crystal & symmetry & method & remark & E$_{form}$ [eV/atom] \\
\hline
Cs$_2$HfTe$_{10}$TiU$_2$ & P2/m & GGA-PBEsol & - & -0.77 \\
BiCa & P6$_3$/mmc & HSE & doubtful: it includes the strain energy of another functional's geometry & -0.87 \\
CHfTeZr & P$\bar{3}$m1 & r2SCAN+SOC & doubtful: it includes the strain energy of another functional's geometry & -1.02 \\
BiCuPtS$_3$ & P2$_1$2$_1$2$_1$ & r2SCAN+D3(BJ)-ATM+SOC & doubtful: it includes the strain energy of another functional's geometry & -0.47 \\